First-principles data

Within PBEsol, AlAs4Ga3 (Cm) (uniaxial ε_[001] = +4.5%, ε_⊥ = 0) is found to have a uniaxial stress (tension positive) of 4.939 GPa.